Simulation summary

crystal & system & method & remark & highest harmonic wavenumber of H [cm-1] & Bader charge of H [e] \\
\hline
hydrogen interstitial (H_i) in a-InGaZnO$_4$ quenched at a rate of 270 K/ps & charge state -1, H bonded to In (1.76 Å), closest O 2.50 Å away from H & r2SCAN & a learned potential made the glass; this method's wavenumbers just missed their lab check & 1647 & -0.37 \\